{"compound": "CdMgTe2", "space_group": "P-4m2", "method": "HSEsol", "computed Eg^dir [eV]": 2.29, "computed band gap in the presence of spin-orbit coupling [eV]": 1.99, "ρ_calc [g/cm³]": 4.84, "decomposition energy (negative if stable) [meV per atom]": 3}
{"compound": "AuRh5Mg6", "space_group": "Cmmm", "method": "anisotropic Eliashberg theory in PBEsol", "critical temperature within the anisotropic Migdal–Eliashberg formalism [K]": 0.0}